Simulation summary

transition state of the gas-phase ligand exchange Pt(MeCp)(CH3)3 + TiCl4 → Pt(MeCp)(CH3)2Cl + Ti(CH3)Cl3, reaction path with spin multiplicity 1 by ωB97X-D3(BJ) → bond-forming Ti···C distance 2.13 Å, Mayer bond order of the developing titanium–carbon bond 1.01